Simulation summary

The (010) surface of SrSiO3 [Pna21] (11.3 Å film) was studied in DFT (PBEsol), where its ionization energy equals 5.57 eV.
As substituting for Pb (11-fold site) in orthorhombic Ba3Pb5 [Cmcm] (substituted fraction x = 1/20) was studied in hybrid DFT (HSE06), where its substitution energy equals -0.36 eV.